{"compound": "monoclinic Sr2Bi2O5", "space_group": "P2_1/m, #11", "method": "r²SCAN", "electronic contribution to the dielectric constant from r2SCAN": 4.13}
{"compound": "orthorhombic MgZn4O5", "space_group": "Cmc2_1, #36", "method": "r²SCAN", "electronic contribution to the dielectric constant from r2SCAN": 3.89}